| Formula | System | Theory | Shortest bond from adsorbate H to surface Ge [Å] | Largest change in Si-H bond length on adsorption [Å] | Largest change in Si-N bond length on adsorption [Å] | Largest change in C-N bond length on adsorption [Å] |
|---|---|---|---|---|---|---|
| SiH$_3$(NiPr$_2$) on the bare p(2×2)-reconstructed Ge(100) surface with buckled dimers | adsorbed without dissociation, 0.78/nm² | r2SCAN+rVV10 | 1.78 | 0.080 | -0.023 | 0.010 |